* K2LiGaF6 in Fm-3m: LDA theoretical largest eigenvalue gap in the neighborhood of the Fermi level 6.297 eV, theoretical E_gap (HOMO-LUMO) 6.297 eV
* (001)-oriented scheelite-type LuPO4 surface, 11.0 Å thick: WC CBM depth below vacuum 2.07 eV
* Ti2InN in P63/mmc, Nb-on-In substitution (NbIn), 1/8 substitution: rev-vdW-DF2 (remark: doubtful: it includes the strain energy of another functional's geometry) energy of substitution 0.84 eV
* Al8P6AsSb in Amm2, neutral Sb interstitial (Sb(i)), vs. pure elements, 32 atoms/cell: PET-OMat-S (machine-learned potential) (remark: doubtful: the cell, or its vacuum, may be too small for this result) E_form 3.75 eV
* (110)-oriented HfWO4 surface in I41md, 9.6 Å thick: HSE06 theoretical minimum vertical band gap 0.326 eV
* (100)-oriented Pd2Si surface in P4/nmm, 9.3 Å thick: LDA (remark: doubtful: it includes the strain energy of another functional's geometry) γ_surf 1.75 J m-2
* (11-20)-oriented ScMoC2 surface in P63/mmc, 6.2 Å thick: r²SCAN+rVV10 γ_surf 3.01 J m-2
* (010)-oriented CdHg2SeTe2 surface in Cmc21, 3.9 Å thick: r2SCAN mean nearest-neighbor separation 2.662 angstrom, geometric slab thickness excluding atomic radii 2.198 angstrom, minimum interatomic distance 2.588 angstrom